Formula & System & Theory & Remark & Result \\
\hline
6-cation-layer rutile (P42/mnm) TiO$_{2}$(110) slab in vacuum & 2×1 cell, bare, 1 Ta on Ti sites and 1 N on O sites per 38 Å² cell, dopants in the outermost cation layer & PBEsol on r2SCAN+rVV10 geometries & not checked against measurements & solution energy (taking up monoclinic TaON and giving off rutile TiO2) 0.335 eV per Ta; doping-induced change in the vacuum level difference (dopant-side surface minus opposite surface) -0.24 eV \\
T-phase (P42/nmc) ZrO$_{2}$ (101) film with 6 layers of metal ions and vacuum on both sides & 1 Ta replacing Zr plus 1 N replacing O per 45 Å² cell, dopants one cation layer below the surface, no adsorbates, indices w.r.t. the 3.6 × 3.6 × 5.2 Å cell & one-shot HSE06 on r2SCAN+rVV10 orbitals and geometries & not checked against measurements & Ta solution energy with monoclinic TaON as source and monoclinic ZrO$_{2}$ as sink 0.360 eV per Ta \\